Calculated properties

At the r2SCAN level, InAg₅ in P6̄2m, hexagonal shows a product of resistivity and electron mean free path along the c direction of 9.350 10⁻¹⁶ Ω m².
At the r2SCAN level, Y₂La₃Cd in P4/mmm, tetragonal shows a product of resistivity and electron mean free path along the c direction of 36.73 10⁻¹⁶ Ω m².
According to PBEsol, LaSc₂Ba in P4/mmm, tetragonal has a product of resistivity and electron mean free path along the c direction of 27.96 10⁻¹⁶ Ω m², a ν_VRH of 0.248, a polycrystalline longitudinal sound velocity of 3.070 km s⁻¹, a vt (polycrystal) of 1.776 km s⁻¹ and a θD from the mean sound velocity of 185.1 K.
At the PBEsol level, Zn₅Y in P6/mmm, hexagonal shows a product of resistivity and electron mean free path along the c direction of 12.59 10⁻¹⁶ Ω m².
At the PBEsol level, Ga₂LaSi₂ in P3̄m1, trigonal shows a product of resistivity and electron mean free path along the c direction of 31.05 10⁻¹⁶ Ω m².
At the PBEsol level, Pd₂Ta₃ in I4/mmm, tetragonal (using the V₃Pd₂ cell parameters) shows a product of resistivity and electron mean free path along the c direction of 20.25 10⁻¹⁶ Ω m².
According to r2SCAN, InNi₃Al₂ in R3̄m, rhombohedral has a product of resistivity and electron mean free path along the c direction of 8.108 10⁻¹⁶ Ω m².
At the r2SCAN level, Ga₂PtAgTi₂ in P6̄m2, hexagonal shows a product of resistivity and electron mean free path along the c direction of 4.721 10⁻¹⁶ Ω m².
At the r2SCAN level, CuRuNb in P6₃/mmc, hexagonal (using the NbRuIr cell parameters) shows a product of resistivity and electron mean free path along the c direction of 12.31 10⁻¹⁶ Ω m².
According to PBEsol, Ca2Li3 in P-3m1 has a product of resistivity and electron mean free path along the c direction of 13.54 10⁻¹⁶ Ω m².
At the LDA (VWN) level, IrBaTe in P6̄m2, hexagonal shows a product of resistivity and electron mean free path along the c direction of 67.09 10⁻¹⁶ Ω m².
According to r2SCAN, CdCo3Al2 in P4/mmm has a product of resistivity and electron mean free path along the c direction of 22.88 10⁻¹⁶ Ω m².